HSE06 run on Cr2Ag2SbS6 [C2/m], (010) surface, 5.4 Å film finished: computed energy gap = 0.83 eV
r²SCAN run on RuPt₂Au [R3̄m, rhombohedral], (112̄0)-oriented surface, 6.9-Å-thick slab finished: average nearest-neighbour interatomic distance = 2.632 Å, film thickness measured between the outermost atomic centers = 5.806 Å, shortest nearest-neighbor distance = 2.448 Å
r²SCAN run on Na₃VTe₄ [R3m, rhombohedral] finished: computed energy gap = 0.34 eV
vdW-DF run on In₂Al₃P₂As₃ [C2, monoclinic], (100)-oriented surface, 4.5-Å-thick slab finished: ionization energy = 4.63 eV